Simulation summary

Q: What does PBEsol give for cubic perovskite YbCsCl3 (Pm-3m) (+2.4% uniaxial deformation along [110]) (remark: doubtful)?
A: The cell volume per atom is 29.9 Å^3/atom.

Q: What does r2SCAN+SOC give for HfV2Si6 (C222)?
A: The cell volume per atom is 13.7 Å^3/atom.